According to PBEsol on HSE06 geometries, the complex formed by a titanium atom occupying a magnesium lattice site and a vacant oxygen site in magnesia (charge +1, spin 1/2, about C2v symmetry, nucleus: O with 6 Mg at 2.09 to 2.11 Å, 4.67 Å from the atom with the most spin, mean of 2 alike) has an isotropic ¹⁷O hyperfine coupling a of 1.90 MHz, an axial ¹⁷O hyperfine coupling b (A∥ = a + 2b) of 0.13 MHz, a quadrupole coupling eQVzz/h of ¹⁷O of -0.28 MHz and a net spin on the atom (in its Voronoi cell) of -0.002 electrons.